Calculated properties

H_i near the pseudomorphic Si0.5Ge0.5/Si(001) interface, 6.8 Å into the Si from interface 1, bonded to 2 Si at charge +1, bonded to 1 Si at charge -1
functional: HISS
remark: one site in one model; shallow levels aren't counted
stable charge with the Fermi level at the VBM of Si0.5Ge0.5: 1 e
stable charge with the Fermi level at the CBM of Si0.5Ge0.5: -1 e

tetragonal rutile O2Sn, P substituting for Sn (P_Sn), charge +1, no free-carrier scattering, averaged over directions
functional: r²SCAN + T-matrix and Boltzmann transport
remark: this method missed its lab check on dopants that give free carriers; the defect's scattering is probably a little low
lattice thermal conductivity at 300 K (1e17 defects/cm³): 47.1 W/(m K)
lattice thermal conductivity at 300 K (1e18 defects/cm³): 47.0 W/(m K)
lattice thermal conductivity at 300 K (1e19 defects/cm³): 45.4 W/(m K)
lattice thermal conductivity at 300 K (1e20 defects/cm³): 36.0 W/(m K)
lattice thermal conductivity at 300 K (1e21 defects/cm³): 17.9 W/(m K)

bare a-InGaZnO4 surface, Cl atom (bonded to Ga, and to In of the surface) of intact adsorbed GaCl3, coverage 0.86 per nm²
functional: r²SCAN on r²SCAN+rVV10 geometries
remark: one small patch, and a learned potential made the glass; partly dissociated, with a bond stretched by over 18%
Bader charge of Cl (ground state): -0.58 e
Bader charge of Cl (with the core hole, counting its charge): 0.07 e
adsorbate's gain of Bader electrons with the core hole (which overstates the charge transfer): 0.26

gas-phase reaction Nb(OEt)5 + HF → NbF(OEt)4 + EtOH
functional: r²SCAN-D4//PBE0-D3(BJ)
remark: not checked against measurements
reaction enthalpy at 298 K: -45.9 kJ/mol

wurtzite-structure AlN containing 8.33 at.% calcium and 8.33 at.% titanium relative to total cations, (0001) film at +3% biaxial strain, one quasi-random Al40Ca4Ti4N48 cell
functional: DFT (LDA)
remark: not checked against measurements
lattice constant a: 3.257 Å
lattice constant c: 4.830 Å

gas-phase dissociative ionization e⁻ + Zn(NEt2) → Zn⁺ + NEt2 + 2 e⁻
functional: r²SCAN-D4//ωB97X-D3(BJ)
remark: not checked against measurements
thermochemical threshold energy at 0 K: 9.94 eV

clean (111) facet of Pt, (dimethylamino)trimethylsilane adsorbed, 1.07 nm² cell
functional: r²SCAN+rVV10
remark: its electronic state is in doubt
molecular adsorption energy (negative if bound): -1.55 eV

gaseous iPr, name: isopropyl radical
functional: ωB97M-V//ωB97X-D3(BJ)
adiabatic ionization energy: 7.24 eV

β-Ga2O3, Ni substituting for Ga (Ni_Ga), charge 0, spin 1/2, on the Ga site with 6 O at a mean 2.00 Å, about C1 symmetry, nucleus: O with 2 Ga at 1.81 to 1.90 Å and 1 Ni at 2.03 Å, 2.03 Å from the atom with the most spin
functional: PBEsol on HSE06 geometries
isotropic ¹⁷O hyperfine coupling a: -64.9 MHz
axial ¹⁷O hyperfine coupling b (A∥ = a + 2b): -19.6 MHz
quadrupole coupling eQVzz/h of ¹⁷O: 5.28 MHz
net spin on the atom (in its Voronoi cell): 0.124 electrons

B19 MoRh in Pmma
functional: DFT-PBEsol
remark: not checked against measurements; the lattice has imaginary phonons at 295 K in one or more functionals
ballistic conductance per area (across the (111) plane): 1.26 ×10¹⁵ S/m²
ballistic conductance per area (mean over all planes): 1.19 ×10¹⁵ S/m²

aqueous cleavage of the Ge-S bond of Ge(OH)3-SGeH3 (a cluster model of sulfur-passivated germanium) by water, 3 further explicit waters, in pure water, an alternative to the lowest path found, associative path
functional: ωB97M-V/C-PCM//B3LYP-D4
remark: this method missed its lab check
Gibbs energy barrier at 25 °C (largest rise from the reactants or any minimum reached first): 89.6 kJ/mol

the aqueous cleavage of the Si-Ge bond of SiH2(GeH3)-GeH3 (a cluster model of SiGe) by F⁻, 3 further explicit waters, etchant at 1 mol/L, associative path
functional: PBE0-D3(BJ)/SMD//B3LYP-D4
remark: this method missed its lab check; no saddle was found, so a constrained structure stands in for it
Gibbs energy of the second transition state relative to the separated reactants (Si-Ge breaks, 25 °C): 83.5 kJ/mol
Gibbs energy of the third transition state relative to the separated reactants (Si-O forms, 25 °C): 85.7 kJ/mol

electron-induced dipolar dissociation of gaseous MoHF into F⁻ and MoH⁺
functional: PBE0-D3(BJ)//ωB97X-D3(BJ)
remark: not checked against measurements
thermochemical threshold energy at 0 K: 9.38 eV

gaseous B(CO), name: carbonylboron
functional: ωB97M-V//ωB97X-D3(BJ)
electronic energy of the doublet relative to the quartet: 0.33 eV

a-La2O3 on a-SiO2, Si atom (bonded to 4 O at 1.60 to 1.63 Å; 4.9 Å into the amorphous SiO2 from the interface) in a stack
functional: PBEsol ΔSCF on HSE06 geometries
remark: atoms' shifts narrowly missed their lab check; one small model of the interface; the frozen core made Si's shifts 12% too large in test molecules
core-level Si 2p binding-energy shift (relative to the mean line inside the amorphous SiO2): 0.06 eV
initial-state part of the Si 2p shift (relative to the mean line inside the amorphous SiO2): 0.09 eV
final-state (screening) part of the Si 2p shift (relative to the mean line inside the amorphous SiO2): -0.03 eV

bare Co(0001), reaction Hf(NMe2)4 → C8H23HfN4* + H* (by C-H scission; Hf(NMe2)4 = tetrakis(dimethylamido)hafnium) at a full inhibitor layer of 3-hexyne (bound by hexyne → C6H9* + ½ H2; 3.4 per nm²), less one molecule per cell,, 1.47 nm² cell, gas at 10 Pa
functional: transition-state theory on optB88-vdW//r²SCAN+rVV10
remark: not checked against measurements; with estimated vibrations
Arrhenius activation energy of the reaction from the adsorbed state (250 °C): 0.96 eV
log10 of the rate constant of the reaction from the adsorbed state in s⁻¹ (250 °C): 0.6
log10 of the reverse rate constant in s⁻¹ (250 °C): 8.7
log10 of the reaction probability per collision (250 °C): -9.5

lone silver adatom on suspended monolayer 1H-MoS2 with a molybdenum monovacancy, where it lands
functional: r²SCAN+rVV10
remark: this method missed its lab check
distance from the sheet's mid-plane: 0.32 Å

gaseous TeCl(NHMe), name: chloro(methylamido)tellurium
functional: binary-encounter-Bethe (BEB) theory on Hartree-Fock orbitals with an ωB97M-V threshold
remark: not checked against measurements
total electron-impact ionization cross section at 10 eV: 0.457 Å²
total electron-impact ionization cross section at 12 eV: 1.13 Å²
total electron-impact ionization cross section at 15 eV: 2.79 Å²
total electron-impact ionization cross section at 20 eV: 5.75 Å²
total electron-impact ionization cross section at 30 eV: 9.70 Å²
total electron-impact ionization cross section at 50 eV: 12.6 Å²

a-SiO2 with a surface OH coverage of 4.1 per nm², reaction O-[C3H9Si]* + MoO2Cl2 → O-MoOCl2(O[C3H9Si])* at a full inhibitor layer of (dimethylamino)trimethylsilane (bound by SiMe3(NMe2) + H* → SiC3H9* + C2H7N; 2.8 per nm²), 1.45 nm² cell
functional: HSE06-D3(BJ)//r²SCAN+rVV10
remark: not checked against measurements; an unconfirmed saddle; one patch of a glass that a learned potential made; the slab has a lower form
transition-state energy (relative to the separated reactants): 1.00 eV
activation barrier (from the adsorbed state): 1.59 eV

phosphosilicate glass (PSG) with P:Si = 1:8 (Si32P4O74 model), one Cl2 molecule, at one cell's bottleneck, in a ring of 9 Si and 9 O atoms, centred 1.74 Å from the nearest atom of the undisturbed glass, closest contact Cl to O 2.64 Å
functional: PBE0-D3(BJ) on r²SCAN+rVV10 geometries
remark: not checked against measurements; the glass is a bond-switching model
barrier to permeation (highest point of the easiest path through the glass, relative to the free gas): 1.62 eV
barrier to diffusion (highest point of the easiest path through the glass, relative to the lowest site): 1.99 eV

4H-SiC in P63mc, Au on C's site, on the 2b site with 4 Si neighbours at a mean 1.88 Å
functional: G0W0@r²SCAN + r²SCAN relaxation energies
remark: spin-orbit coupling matters here, and is left out; less sure for a partly filled d or f shell; an unsure finite-size correction; the host's gap may be too narrow; not converged with the cell's size; not checked against measurements
transition level above valence band (+3/+2): 1.17 eV

gaseous TeS, name: tellurium monosulfide
functional: ωB97M-V//ωB97X-D3(BJ)
remark: not checked against measurements
vertical ionization energy: 8.72 eV
adiabatic ionization energy: 8.68 eV
vertical electron affinity: 1.90 eV
anion vertical detachment energy: 2.13 eV

amorphous In-Ga-Zn oxide (In:Ga:Zn = 5:1:6), Zn atom (bonded to 3 O; to 4 O without the defect; 2.97 Å from the defect) at an O vacancy (charge +2; the missing O was bonded to 1 In, 1 Ga and 2 Zn; nearest metals In at 2.2 Å, Zn at 2.6 Å, Zn at 2.8 Å, Ga at 2.9 Å and Zn at 3.0 Å)
functional: HSE06 on r²SCAN geometries
remark: such values missed their lab check; a learned potential made the glass; the structure isn't a minimum in HSE06
quadrupole coupling C_Q of ⁶⁷Zn: 56.4 MHz

bare Mo(110), surface Mo atom (bonded to 10 Mo, and to N of the adsorbate; 0.1 Å above the adsorbate-free surface's top heavy atom; one of 2 alike) beside intact adsorbed N2, coverage 0.89 per nm²
functional: r²SCAN on r²SCAN+rVV10 geometries
Bader charge of Mo (ground state): 0.30 e
Bader charge of Mo (with the core hole, counting its charge): -0.14 e